With r2SCAN, we obtain for germanium replacing arsenic (GeAs) in cubic gallium arsenide (charge -1) an avg. Bader charge (4 Ga sites, 2.4 Å from defect center) of 0.55 e and an avg. Bader charge (11 As sites, 4.0 Å from defect center) of -0.67 e.
With r2SCAN, we obtain for the aluminum-oxygen pair (Al_Ga–Oᵢ) in beta-gallium oxide (#12) (charge 0, on the Ga site with 6 O at 1.94 to 2.07 Å and the O site with 3 Ga at 1.84 to 1.94 Å) a Bader partial charge q on one gallium atom lying 4.2 Å from the defect center of 1.99 e.
With r2SCAN, we obtain for F on N's site next to F on N's site in wurtzite GaN (P63mc) (charge +2) a Bader partial charge q on one gallium atom lying 1.7 Å from the defect center of 1.16 e, an avg. Bader charge (2 Ga sites, 2.5 Å from defect center) of 1.63 e, an avg. Bader charge (2 Ga sites, 2.7 Å from defect center) of 1.65 e, an avg. Bader charge (2 N sites, 2.7 Å from defect center) of -1.58 e, a Bader partial charge q on one gallium atom lying 3.2 Å from the defect center of 1.64 e and a Bader partial charge q on one nitrogen atom lying 3.3 Å from the defect center of -1.60 e.
With r²SCAN on r²SCAN+rVV10 geometries, we obtain for a surface Ga atom (bonded to 3 O, and to C of the adsorbate; 2.0 Å below the adsorbate-free surface's top heavy atom) beside reacted AlEt3 (split into C4H10Al (on O) and C2H5 (on Ga)) on InGaZnO₄ (amorphous, 6.9 surface OH per nm²) (coverage 0.86 per nm²) (remark: one small patch, and a learned potential made the glass; the surface is metastable, as it has a lower form; other products may be lower) a Ga Bader charge (ground state) of 1.68 e and a QTAIM charge of Ga in the presence of the core hole, including the hole's charge of 2.01 e.